First-principles data

Formula; Symmetry; Case; Method; Remark; γ_surf [J/m2]; lab value
CsTlF2 (10-1) surface; P21/c; -; r2SCAN+rVV10; -; 0.20; -
ThRu3B2 (20-21) surface; P6/mmm; -; r2SCAN+rVV10; -; 2.49; -
YRu3B2 (10-10) surface; P6/mmm; -; DFT-r2SCAN; -; 2.35; -
Ti5CuSb2 (321) surface; I4/mcm; -; DFT-r2SCAN; -; 1.60; -
Ce2N2Te (001) surface; I4/mmm; another cut; r2SCAN+rVV10; may be polar; 1.54; -
Zr2InN; P63/mmc; (0001) surface; r2SCAN+rVV10; -; 2.07; -
Hf3Nb2Ga3 (10-11) surface; P63/mcm; -; DFT-r2SCAN; -; 2.33; -
Sr3Cu2Au2 (010) surface; Immm; -; DFT-PBE; -; 0.37; -
La3Lu; Pm-3m; (100) surface; DFT-PBE; -; 0.81; -
RhPtGe (103) surface; Pnma; -; DFT-r2SCAN; -; 1.52; -
LaRu2B2 (101) surface; Fddd; -; DFT-PBE; -; 1.65; -
Cu (111) surface; Fm-3m; -; DFT-PBE; -; 1.33; Cu (Fm-3m): mean surface energy 1.73 J/m² (at high temperature, in vacuum or inert gas, zero creep)